Calculated properties

We ran revPBE+D3(BJ) on Sb₂S₃ (space group C2/m) (uniaxially strained by -4.5% along [100]) (remark: doubtful: the k-points may have missed a band edge, or a crossing of bands) and found that its mean electron mass is 0.16 m_e.